First-principles data

Task: estimate the HSE06 ΔSCF on r2SCAN+rVV10 geometries result for a surface Hf atom (bonded to 5 O, and to O of the adsorbate; 1.5 Å below the adsorbate-free surface's top heavy atom) beside intact adsorbed butanal on hydroxylated (-111) surface of monoclinic HfO2 with 2.3 terminal and 2.3 bridging OH groups per nm² (surface coverage 0.76 nm⁻²) (remark: its lab check passed, but had no case like this; its calibration, in a metal, may not carry over; a bond of the surface opens; less sure for a transition metal in a compound).
Answer: Hf 4f7/2 binding energy (referenced to the vacuum level of the adsorbate-free surface, calibrated to one measured line) 21.18 eV

Task: estimate the HSE06 ΔSCF on r2SCAN+rVV10 geometries result for a Hf atom (bonded to 4 Cl, and to O of the surface) of intact adsorbed HfCl4 on dried amorphous SiO2, with strained, exposed Si and 1.4 free OH per nm² (coverage 0.69 per nm²) (remark: its lab check passed, but had no case like this; one small patch, and a learned potential made the glass; the surface is metastable, as it has a lower form; its calibration, in a metal, may not carry over; at best metastable, as a reacted form is lower; less sure for a transition metal in a compound).
Answer: Hf 4f7/2 binding energy (referenced to the vacuum level of the adsorbate-free surface, calibrated to one measured line) 23.47 eV